Simulation summary

the MnAsO3 (11-20) surface in R3m (film thickness 10.9 Å) was studied in PBEsol, where its net moment equals 0.8 μB per atom.